{"compound": "HfRu3Ga2", "space_group": "No. 164", "method": "DFT (r2SCAN)", "perceptual lightness L*": 73, "a* value": 3, "CIELAB yellow-blue coordinate b*": -2, "metric chroma C*ab": 4}
{"compound": "LiSn2SbTe4", "space_group": "P2/m", "method": "r2SCAN+rVV10", "perceptual lightness L*": 84, "a* value": 0.00, "CIELAB yellow-blue coordinate b*": 6, "metric chroma C*ab": 6}
{"compound": "Ti4MnCo3", "space_group": "P4/mmm", "method": "DFT (r2SCAN)", "perceptual lightness L*": 78, "a* value": 1, "CIELAB yellow-blue coordinate b*": -3, "metric chroma C*ab": 3}
{"compound": "Zr2CrCo3", "space_group": "No. 166", "method": "DFT (r2SCAN)", "perceptual lightness L*": 82, "a* value": 0.00, "CIELAB yellow-blue coordinate b*": 0.00, "metric chroma C*ab": 0.00}
{"compound": "Cu7Si2", "space_group": "P-3m1", "method": "DFT (r2SCAN)", "perceptual lightness L*": 70, "a* value": 2, "CIELAB yellow-blue coordinate b*": -10, "metric chroma C*ab": 10}
{"compound": "La5NS4", "space_group": "No. 166", "method": "DFT (r2SCAN)", "perceptual lightness L*": 48, "a* value": 35, "CIELAB yellow-blue coordinate b*": 2, "metric chroma C*ab": 35}
{"compound": "AgTi3S6", "space_group": "No. 148", "method": "DFT (r2SCAN)", "perceptual lightness L*": 65, "a* value": -5, "CIELAB yellow-blue coordinate b*": 10, "metric chroma C*ab": 11}
{"compound": "La2ScAg3", "space_group": "No. 123", "method": "DFT (r2SCAN)", "perceptual lightness L*": 75, "a* value": 3, "CIELAB yellow-blue coordinate b*": -1, "metric chroma C*ab": 3}
{"compound": "Zr3Pd2Zn", "space_group": "P4mm", "method": "DFT (r2SCAN)", "perceptual lightness L*": 79, "a* value": 1, "CIELAB yellow-blue coordinate b*": 1, "metric chroma C*ab": 1}
{"compound": "Ti2Nb5Mo4", "space_group": "No. 12", "method": "DFT (r2SCAN)", "perceptual lightness L*": 82, "a* value": 0.00, "CIELAB yellow-blue coordinate b*": 3, "metric chroma C*ab": 3}
{"compound": "ordered Sr0.5Ca0.5", "space_group": "No. 123", "method": "DFT (r2SCAN)", "perceptual lightness L*": 90, "a* value": -2, "CIELAB yellow-blue coordinate b*": 9, "metric chroma C*ab": 10}
{"compound": "Sr3Zn4Al4", "space_group": "No. 217", "method": "DFT (r2SCAN)", "perceptual lightness L*": 82, "a* value": -1, "CIELAB yellow-blue coordinate b*": 4, "metric chroma C*ab": 4}
{"compound": "IrGe", "space_group": "No. 194", "method": "DFT (r2SCAN)", "perceptual lightness L*": 82, "a* value": -1, "CIELAB yellow-blue coordinate b*": 11, "metric chroma C*ab": 11}
{"compound": "La4Ag3O4S4", "space_group": "No. 121", "method": "DFT (r2SCAN)", "perceptual lightness L*": 48, "a* value": 2, "CIELAB yellow-blue coordinate b*": -4, "metric chroma C*ab": 4}
{"compound": "Mg5In4", "space_group": "No. 193", "method": "DFT (r2SCAN)", "perceptual lightness L*": 95, "a* value": 0.00, "CIELAB yellow-blue coordinate b*": 0.00, "metric chroma C*ab": 0.00}
{"compound": "Cs3In2I5Br2", "space_group": "No. 139", "method": "r2SCAN+rVV10", "perceptual lightness L*": 39, "a* value": -7, "CIELAB yellow-blue coordinate b*": -2, "metric chroma C*ab": 7}